Computed values

* BaPdAs [P-6m2], r2SCAN-relaxed structure: PBEsol + Boltzmann transport with a constant relaxation time (remark: the same calculation in r2SCAN missed its lab check on Hall coefficients for a constant mean free path; without dispersion, so weakly bound layers or chains may lie too far apart; so anisotropic that a polycrystal's value can lie far from the mean) initial slope dρ_H/dB of the ordinary Hall resistivity for B ∥ a at 295 K (negative if electron-like) 3.14 ×10⁻¹⁰ m³/C, low-field ordinary RH (295 K, H ∥ c) 5.28 ×10⁻¹⁰ m³/C, directional mean of the ordinary Hall coefficient for ωcτ ≪ 1 at 295 K (RH < 0 for electrons) 3.85 ×10⁻¹⁰ m³/C
* one Sr atom on free-standing graphene with a six-atom hole (one ring) whose 6 rim atoms each carry one H: RPBE on r2SCAN+rVV10 geometries (remark: the same calculation in r2SCAN+rVV10 missed its lab check) E_bind at the most favourable binding site, free-atom reference, positive when bound 0.47 eV, relative energy of the permeation transition state (reference: isolated atom) 1.15 eV, most favorable site energy, adatom on the perfect sheet as reference -0.11 eV, ΔETS for passing through the sheet (ref. adatom on pristine sheet) 1.51 eV